[r2SCAN+rVV10] bare Ta(110) surface, surface Ta atom (bonded to 10 Ta, and to 2 Cl and W of the adsorbate; 0.1 Å above the adsorbate-free surface's top heavy atom) beside the adsorbed product of the step WCl4* → WCl3* + Cl* (earlier: WCl5 dissociates at its bond to Cl), adsorbate coverage of 0.81 per nm² (remark: the product may have lower forms): min. Ta-Ta bond distance = 2.85 Å, longest Ta–Ta bond length = 3.37 Å, length of the shortest tantalum–chlorine bond to the adsorbate = 2.61 Å, maximum bond length r_max(Ta–Cl_ads) = 2.64 Å, distance from surface Ta to the bonded W atom of the adsorbate = 3.08 Å